| Crystal | System | Functional | Result |
|---|---|---|---|
| neutral complex [Pb(C4H4O6)(H2O)] in water | distorted seesaw, singlet, ligand bound by 1 alcohol OH and 2 carboxyl O, protonated at alcohol O and coordinated alcohol O; ligand, in any protonation state: L-tartrate | ωB97M-V/SMD//B3LYP-D4 with no outer waters | intrinsic atomic orbital charge on Pb 1.35 e; intrinsic atomic orbital charge on the L-tartrate ligand -1.47 e; intrinsic atomic orbital charge on the water ligand 0.12 e; intrinsic atomic orbital charge on the most positive H 0.426 e |
| neutral complex [PbF(OH)(H2O)2] in water | seesaw, singlet | ωB97M-V/SMD//B3LYP-D4 with no outer waters | intrinsic atomic orbital charge on Pb 1.25 e; intrinsic atomic orbital charge on the F ligand -0.76 e; mean intrinsic atomic orbital charge per water ligand 0.09 e; intrinsic atomic orbital charge on the hydroxide ligand -0.67 e; intrinsic atomic orbital charge on the most positive H 0.420 e |
| neutral complex [Pb(C3H2O4)(H2O)3] in water | distorted seesaw, singlet, ligand bound by 1 carboxyl O; ligand, in any protonation state: malonate | ωB97M-V/SMD//B3LYP-D4 with no outer waters | intrinsic atomic orbital charge on Pb 1.37 e; intrinsic atomic orbital charge on the malonate ligand -1.52 e; mean intrinsic atomic orbital charge per water ligand 0.05 e; intrinsic atomic orbital charge on the most positive H 0.417 e |
| neutral complex [PbF2(H2O)] in water | distorted trigonal pyramidal, singlet | ωB97M-V/SMD//B3LYP-D4 with no outer waters | intrinsic atomic orbital charge on Pb 1.38 e; mean intrinsic atomic orbital charge per F ligand -0.75 e; intrinsic atomic orbital charge on the water ligand 0.12 e; intrinsic atomic orbital charge on the most positive H 0.428 e |
| [Pb(C2H3N3)(H2O)5]²⁺ in aqueous solution | distorted pentagonal pyramidal, singlet, ligand bound by 1 ring N, protonated at ring N; ligand, in any protonation state: 1,2,4-triazole | ωB97M-V/SMD//B3LYP-D4 with no outer waters | intrinsic atomic orbital charge on Pb 1.28 e; intrinsic atomic orbital charge on the 1,2,4-triazole ligand 0.22 e; mean intrinsic atomic orbital charge per water ligand 0.10 e; intrinsic atomic orbital charge on the most positive H 0.423 e |
| [Pb(CH2N5)(H2O)4]+ (solvent: water) | roughly square pyramidal, singlet, ligand bound by 1 ring N; ligand, in any protonation state: 5-aminotetrazolate | ωB97M-V/SMD//B3LYP-D4 with no outer waters | intrinsic atomic orbital charge on Pb 1.30 e; intrinsic atomic orbital charge on the 5-aminotetrazolate ligand -0.63 e; mean intrinsic atomic orbital charge per water ligand 0.08 e; intrinsic atomic orbital charge on the most positive H 0.426 e |
| aqueous [Pb(OH)(H2O)4]⁺ | roughly square pyramidal, singlet | ωB97M-V/SMD//B3LYP-D4 with no outer waters | intrinsic atomic orbital charge on Pb 1.27 e; intrinsic atomic orbital charge on the hydroxide ligand -0.65 e; mean intrinsic atomic orbital charge per water ligand 0.10 e; intrinsic atomic orbital charge on the most positive H 0.423 e |
| [Pb(C5H7O2)(H2O)3]+ (solvent: water) | roughly square pyramidal, singlet, ligand bound by 2 carbonyl O; ligand, in any protonation state: acetylacetonate | ωB97M-V/SMD//B3LYP-D4 with no outer waters | intrinsic atomic orbital charge on Pb 1.30 e; intrinsic atomic orbital charge on the acetylacetonate ligand -0.55 e; mean intrinsic atomic orbital charge per water ligand 0.08 e; intrinsic atomic orbital charge on the most positive H 0.425 e |
| neutral complex [Pb(HPO4)(H2O)3] in water | distorted pyramidal, with the ion at the apex, singlet, ligand bound by 1 phosphoryl O, protonated at phosphoryl O; ligand, in any protonation state: phosphate | ωB97M-V/SMD//B3LYP-D4 with no outer waters | intrinsic atomic orbital charge on Pb 1.36 e; intrinsic atomic orbital charge on the HPO4 ligand -1.51 e; mean intrinsic atomic orbital charge per water ligand 0.05 e; intrinsic atomic orbital charge on the most positive H 0.424 e |